At the LC-ωPBE-D3(BJ)/SMD//B3LYP-D4 level, aqueous-phase scission of the germanium–oxygen bond in Ge(OGeH3)(OH)2-OGeH3 (a molecular model for GeO2) by H2O2 (whose oxygen–oxygen bond stays intact) (1 M etchant, 3 more waters treated explicitly, associative channel) (remark: this method missed its lab check) shows a Gibbs energy of the first transition state relative to the separated reactants (Ge-O forms and H transfer, 25 °C) of 61.4 kJ/mol, a Gibbs energy of the first intermediate relative to the separated reactants (adduct, 25 °C) of 55.8 kJ/mol, a Gibbs energy of the second transition state relative to the separated reactants (H transfer, 25 °C) of 60.4 kJ/mol and a Gibbs energy of the third transition state relative to the separated reactants (Ge-O breaks, 25 °C) of 54.1 kJ/mol. According to r2SCAN-D4/SMD//B3LYP-D4, the aqueous cleavage of the Ga-N bond of [Ga(OH)3-NH2]⁻ (a cluster model of GaN in an alkali) by F⁻ (3 additional explicit H₂O, etchant at 1 mol L⁻¹, path starting with binding of the new group at the metal center) (remark: this method missed its lab check; continuum solvation is poor at so high a charge; includes the metal's uptake of water; the metal may hold too few waters) has a Gibbs energy of the first transition state relative to the separated reactants (Ga-F forms, 25 °C) of 28.6 kJ/mol. At the LC-ωPBE-D3(BJ)/SMD//B3LYP-D4 level, the aqueous cleavage of the Si-Si bond of SiH3-SiH3 (a cluster model of silicon) by F⁻ (1 extra explicit H2O, etchant concentration 1 mol/L, stepwise via adduct) (remark: this method missed its lab check; in ωB97M-V/SMD it lies below a neighboring minimum, so is no barrier from that side; with so few waters the separated reactants lie too high, so the etchant seems too reactive) shows a Gibbs energy of the first transition state relative to the separated reactants (Si-F forms, 25 °C) of 26.8 kJ/mol. At the LC-ωPBE-D3(BJ)/SMD//B3LYP-D4 level, Si-Si bond cleavage in SiH(OSiH3)(SiH3)-SiH3 (a cluster model of the native oxide on silicon) by HF2⁻ in aqueous solution (1 M etchant, 3 more waters treated explicitly, associative channel) (remark: this method missed its lab check; no saddle was found, so a constrained structure stands in for it; in ωB97M-V/SMD it lies below a neighboring minimum, so is no barrier from that side) shows a Gibbs energy of the first transition state relative to the separated reactants (Si-F forms, 25 °C) of 39.6 kJ/mol. At the ωB97M-V/SMD//B3LYP-D4 level, the In(OH)2(H2O)-SbH2 + Br2 reaction in water (In–Sb bond oxidation, cluster model of InSb) (explicit solvation by 3 extra waters, 1 molar etchant, oxidation in more than one elementary step) (remark: this method missed its lab check; no saddle was found, so a constrained structure stands in for it; includes the metal's uptake of water; the metal may hold too few waters) shows a Gibbs energy of the first transition state relative to the separated reactants (Sb-Br forms and Br-Br breaks, 25 °C) of 13.9 kJ/mol. According to ωB97M-V/C-PCM//B3LYP-D4, the aqueous-phase oxidation of Si(GeH3)(OH)2-GeH3 (a cluster representing SiGe) at the Si-Ge bond by the HO2⁻ ion (explicit solvation by 2 extra waters, 1 molar etchant, oxidation in more than one elementary step) (remark: this method missed its lab check; no saddle was found, so a constrained structure stands in for it) has a Gibbs energy of the first transition state relative to the separated reactants (Si-O forms, 25 °C) of 25.0 kJ/mol. At the r2SCAN-D4/SMD//B3LYP-D4 level, the splitting of the silicon model compound Si(SiH3)2(OH)-SiH3 at the Si-Si bond by NH3 in water (1 M etchant, 3 more waters treated explicitly, associative channel) (remark: this method missed its lab check; no saddle was found, so a constrained structure stands in for it) shows a Gibbs energy of the first transition state relative to the separated reactants (Si-N forms, 25 °C) of 57.0 kJ/mol and a Gibbs energy of the second transition state relative to the separated reactants (Si-Si breaks, 25 °C) of 118.1 kJ/mol. At the LC-ωPBE-D3(BJ)/SMD//B3LYP-D4 level, the oxidation of Si(SiH3)2F-SiH3 (a cluster analogue of silicon) at its Si-Si linkage by H2O2 plus NH3 in aqueous media (1 mol dm⁻³ preassociated etchant, 3 further water molecules treated explicitly, oxidation in more than one elementary step) (remark: this method missed its lab check; in ωB97M-V/SMD it lies below a neighboring minimum, so is no barrier from that side) shows a Gibbs energy of the first transition state relative to the separated reactants (Si-O forms and H transfer, 25 °C) of 24.6 kJ/mol. At the PBE0-D3(BJ)/SMD//B3LYP-D4 level, the aqueous cleavage of the Al-O bond of [Al(OH)3-OSi(OH)3]⁻ (a cluster model of a silicate of Al) by HF2⁻ (3 further explicit waters, etchant at 1 mol/L, a path on which the metal first binds the new group) (remark: this method missed its lab check; continuum solvation is poor at so high a charge; includes the metal's uptake of water; the metal may hold too few waters; forms with a further bridge, which can be much lower, were left out) shows a Gibbs energy of the first transition state relative to the separated reactants (Al-F forms and H transfer, 25 °C) of 30.8 kJ/mol and a Gibbs energy of the second transition state relative to the separated reactants (Al-F forms, 25 °C) of -9.0 kJ/mol. According to ωB97M-V/C-PCM//B3LYP-D4, Ge–Ge bond scission by NH2O⁻ in water for the germanium model cluster GeH2(OH)–GeH3 (1 M etchant, 3 more waters treated explicitly, associative channel) (remark: this method missed its lab check; no saddle was found, so a constrained structure stands in for it) has a Gibbs energy of the first transition state relative to the separated reactants (Ge-O forms, 25 °C) of 34.8 kJ/mol. According to r2SCAN-D4/SMD//B3LYP-D4, HF2⁻-mediated Al–N bond breaking with NH4⁺ participation in the AlN model compound Al(OH)2(H2O)-NHAl(OH)2(H2O) in water (extra explicit H2O: 3, etchant: 1 mol/L, preassociated, pathway: metal binds incoming ligand first) (remark: this method missed its lab check; includes the metal's uptake of water; the metal may hold too few waters; forms with a further bridge, which can be much lower, were left out) has a Gibbs energy of the first transition state relative to the separated reactants (Al-F forms, 25 °C) of -12.4 kJ/mol and a Gibbs energy of the second transition state relative to the separated reactants (Al-F forms, 25 °C) of -27.8 kJ/mol. According to LC-ωPBE-D3(BJ)/SMD//B3LYP-D4, the aqueous-phase reaction of OH⁻ and N(CH3)4⁺ with the silicon cluster model SiH2F-SiH3 that breaks the Si–Si bond (associative reaction path, 1 M etchant as a preformed complex, 3 added explicit waters) (remark: this method missed its lab check; no saddle was found, so a constrained structure stands in for it; in ωB97M-V/SMD it lies below a neighboring minimum, so is no barrier from that side) has a Gibbs energy of the first transition state relative to the separated reactants (Si-O forms, 25 °C) of 23.7 kJ/mol.